Simulation summary

We ran DFT-r2SCAN on BaCa3Pd (Pm-3m) and found that its Drude ħω_p (rms average over x, y and z) is 2.687 eV and its directionally averaged resistivity–mean free path product is 24.48 10⁻¹⁶ Ω m².
We ran DFT-HSE06 on MAX-phase Ti2GaN (remark: doubtful: it includes the strain energy of another functional's geometry) and found that its heat of formation is -1.30 eV per atom.
We ran HISS on Ta2Si (ditantalum silicide) (#140) and found that its minimum optical phonon frequency ω_min at the Γ point (imaginary modes negative) is 106.8 1/cm.
We ran DFT (LDA) on tetragonal rutile vanadium(IV) oxide (at a pressure of 10 GPa) and found that its density of electronic states g(E) within roughly 0.2 eV on either side of the Fermi level is 0.555 states/eV per atom, its spin polarisation in the vicinity of the Fermi level is 49.64 % and its largest local magnetic moment (spin contribution) is 0.950 μ_B.